Computed values

Within transition-state theory on rev-vdW-DF2//r2SCAN+rVV10 (no better than guessing on published processes), the initial uptake of RuO4 after the inhibitor thiophene (100 Pa; a layer with a one-molecule gap in each cell wherever it stays) on bare Ru(0001) versus methylated amorphous SiO2 (a model of SiOCH), with 2.8 Si-CH3 and 1.4 OH per nm² (precursor at 10 Pa) (remark: this method missed its lab check on sticking probabilities; first steps on ideal surfaces, not a film's selectivity; one patch of a glass that a learned potential made; the slab may have a lower form; this approach missed its lab check on selectivity; uptake on Ru(0001) may be too high; uptake on SiOCH may be too low) is found to have a log10 of the uptake rate ratio of Ru(0001) to SiOCH at 150 °C of 13.8, a log10 of the uptake rate ratio of Ru(0001) to SiOCH at 250 °C of 11.9 and a log10 of the uptake rate ratio of Ru(0001) to SiOCH at 350 °C of 10.6.